Simulation summary

Ce2AlSi3 (Imm2) was studied in r²SCAN, where its magnetic moment per atom equals 0.00 μ_B/atom.
K2NaCrAs2 (Ibam) was studied in r²SCAN, where its magnetic moment per atom equals 0.50 μ_B/atom.
TlPdSb2O8 (P-1) was studied in r²SCAN, where its magnetic moment per atom equals 0.00 μ_B/atom.
Within r²SCAN, Mg2ZnBeS4 (I-4) is found to have a magnetic moment per atom of 0.00 μ_B/atom.